DFT results

DFT (PBEsol) run on CdZnSSe [P-4m2], copper on the zinc site (Cu_Zn) (next to 4 S), 1-in-8 replacement (remark: doubtful: the moment doesn't fit the electron count, so bands are partly filled on this k-mesh) finished: net spin moment of the cell = 0.849 μB, largest spin moment on one atom = 0.248 μB
r2SCAN+rVV10 run on TiVO3 [R-3], fluorine on the oxygen site (F_O), 1-in-24 replacement finished: net spin moment of the cell = 1 μB, largest spin moment on one atom = 2.016 μB
MS-B86bl run on fergusonite LuNbO4 [C2/c], Gd substituting for Lu, 1 in 4 finished: net spin moment of the cell = 7 μB, largest spin moment on one atom = 6.811 μB
r2SCAN meta-GGA run on Cs2PdH4 [P42/mnm], neutral H vacancy (site 2 of 2), 28-atom cell finished: net spin moment of the cell = 1 μB, largest spin moment on one atom = 0.320 μB
HSE06 hybrid DFT run on Cd2Zn3O5 [R-3m], manganese on the zinc site (Mn_Zn) (site 1 of 2), 1-in-12 replacement finished: net spin moment of the cell = 5 μB, largest spin moment on one atom = 4.453 μB
DFT (PBEsol) run on RbAg3Te2 [P-1], manganese on the silver site (Mn_Ag) (next to 7 Ag and 3 Te), 1-in-18 replacement (remark: doubtful: the moment doesn't fit the electron count, so bands are partly filled on this k-mesh) finished: net spin moment of the cell = 4.25 μB, largest spin moment on one atom = 3.815 μB
r2SCAN+D3(BJ) run on KLaTi2O6 [Imm2], Zr substituting for La, 1 in 4 (remark: doubtful) finished: net spin moment of the cell = 0.480 μB, largest spin moment on one atom = 0.054 μB
r2SCAN+D3(BJ) run on InGa6P4As3 [Cm], neutral vacancy on the phosphorus sublattice (V_P) (site 2 of 4), 42-site supercell (remark: doubtful: the moment doesn't fit the electron count, so bands are partly filled on this k-mesh) finished: net spin moment of the cell = 0.875 μB, largest spin moment on one atom = 0.100 μB
SCAN+rVV10 run on Zn4S3Te [R3m], neutral vacancy on the zinc sublattice (V_Zn) (site 1 of 4), 32-site supercell (remark: doubtful) finished: net spin moment of the cell = 0.222 μB, largest spin moment on one atom = 0.044 μB
rMS-RPBEl run on Ga2B3N5 [Cm], neutral vacancy on the nitrogen sublattice (V_N) (site 5 of 5), 30-site supercell finished: net spin moment of the cell = 1 μB, largest spin moment on one atom = 0.140 μB
mBJ run on SrCF [C2/m], B substituting for C, 1 in 8 finished: net spin moment of the cell = 1 μB, largest spin moment on one atom = 0.758 μB
r2SCAN+D4 run on Rb2CdSe2O6 [R-3m], As substituting for O, 1 in 24 finished: net spin moment of the cell = 1 μB, largest spin moment on one atom = 0.406 μB